Calculated properties

an O vacancy with added N near the interface of amorphous HfO2 on amorphous In2O3, 5.4 Å into the amorphous HfO2 from interface 1
functional: hybrid DFT (HSE06)
remark: one site in one model; a nearby site is lower; a lower state of another sort isn't counted; a lower structure may be missing; the passivant doesn't stay bonded at the defect; includes a wider rearrangement of the stack; an unsure charge correction; not checked against measurements
binding energy of N relative to a free N atom (positive if bound), Fermi level at the VBM of amorphous In<sub>2</sub>O<sub>3</sub>: 7.89 eV
E<sub>b</sub>(N) at E<sub>F</sub> = midgap of a-In<sub>2</sub>O<sub>3</sub> (vs. free N atom, E<sub>b</sub> > 0 means bound): 4.83 eV

V_O + N near the interface of o-Hf<sub>0.5</sub>Zr<sub>0.5</sub>O<sub>2</sub>(100) on amorphous SiO<sub>2</sub>, d = 0.3 Å from interface 1, in the o-Hf<sub>0.5</sub>Zr<sub>0.5</sub>O<sub>2</sub> region
functional: hybrid DFT (HSE06)
remark: one site in one model; the passivant doesn't stay bonded at the defect; includes a wider rearrangement of the stack; its depth differs with its charge; not checked against measurements
binding energy (positive if bound) relative to a free N atom (Fermi level at the VBM of orthorhombic Hf0.5Zr0.5O2): 7.63 eV

O-deficient site (V_O) with added N close to the a-HfO<sub>2</sub>/a-In<sub>3</sub>GaZn<sub>2</sub>O<sub>8</sub> interface, z = 6.4 Å into amorphous In<sub>3</sub>GaZn<sub>2</sub>O<sub>8</sub>, with z = 0 at interface 1
functional: hybrid DFT (HSE06)
remark: one site in one model; a lower structure may be missing; the defect moves or rebonds away from this site; includes a wider rearrangement of the stack; its depth differs with its charge; not checked against measurements
binding energy of N relative to a free N atom (positive if bound), Fermi level at the VBM of amorphous In<sub>3</sub>GaZn<sub>2</sub>O<sub>8</sub>: 5.39 eV
E<sub>b</sub>(N) at E<sub>F</sub> = midgap of a-In<sub>3</sub>GaZn<sub>2</sub>O<sub>8</sub> (vs. free N atom, E<sub>b</sub> > 0 means bound): 2.06 eV

O-deficient site (V_O) with added N close to the a-HfO<sub>2</sub>/a-SiO<sub>2</sub> interface, z = 2.0 Å into amorphous HfO<sub>2</sub>, with z = 0 at interface 1
functional: hybrid DFT (HSE06)
remark: one site in one model; the defect moves or rebonds away from this site; a lower structure may be missing; not checked against measurements
binding energy E<sub>b</sub> referenced to an isolated N atom, positive for a bound state, with the defect charge unchanged at +2: 1.29 eV
E<sub>b</sub>(N) at E<sub>F</sub> = midgap of a-HfO<sub>2</sub> (vs. free N atom, E<sub>b</sub> > 0 means bound): 5.10 eV

an O vacancy with added N near the interface of amorphous Al2O3 on amorphous InGaZnO4, 0.6 Å into the amorphous Al2O3 from interface 1
functional: HISS
remark: one site in one model; a lower structure may be missing; the passivant doesn't stay bonded at the defect; includes a wider rearrangement of the stack; an unsure charge correction; its depth differs with its charge; not checked against measurements
binding energy of N relative to a free N atom (positive if bound), Fermi level at the VBM of amorphous InGaZnO<sub>4</sub>: 8.94 eV
E<sub>b</sub>(N) at E<sub>F</sub> = midgap of a-InGaZnO<sub>4</sub> (vs. free N atom, E<sub>b</sub> > 0 means bound): 3.61 eV

oxygen-vacancy–nitrogen complex near the interface of SiO<sub>2</sub>-capped polar Al<sub>0.25</sub>Ga<sub>0.75</sub>N, amorphous SiO<sub>2</sub> on Al<sub>0.25</sub>Ga<sub>0.75</sub>N(0001) (metal polarity), interface 1, 1.0 Å into the SiO<sub>2</sub>
functional: hybrid DFT (HSE06)
remark: one site in one model; includes a wider rearrangement of the stack; not checked against measurements
binding energy E<sub>b</sub> referenced to an isolated N atom, positive for a bound state, with the defect charge unchanged at +2: 2.93 eV
energy gain upon attaching an isolated nitrogen atom with the electron chemical potential at the VBM of Al<sub>0.25</sub>Ga<sub>0.75</sub>N: 2.93 eV
E<sub>b</sub> vs. free N atom (E<sub>F</sub> = E<sub>v</sub> + E<sub>g</sub>/2 in Al<sub>0.25</sub>Ga<sub>0.75</sub>N, > 0 if bound): 4.35 eV

O-deficient site (V_O) with added N close to the a-HfO<sub>2</sub>/a-InGaZn<sub>4</sub>O<sub>7</sub> interface, z = 0.2 Å into amorphous HfO<sub>2</sub>, with z = 0 at interface 1
functional: hybrid DFT (HSE06)
remark: one site in one model; includes a wider rearrangement of the stack; not checked against measurements
binding energy E<sub>b</sub> referenced to an isolated N atom, positive for a bound state, with the defect charge unchanged at +1: 5.13 eV